DFT results

1. B1 BaTe(110) slab, 19.7 Å thick film: r2SCAN meta-GGA E_vac − E_VBM 4.1 eV; vs experiment: BaTe (cubic, Fm-3m): ionisation energy 4.8 eV (298 K, photoelectric threshold)
2. PtPdTe₂(112̄0) slab (R3m, #160), 4.0 Å thick film: DFT (PBE) calculated electronic band gap 0.2 eV